DFT results

1. LiSb3O4Br2 [Amm2], +2% biaxial strain in the (100) plane, other dimensions held: PBEsol conduction-band effective mass 0.51 m_0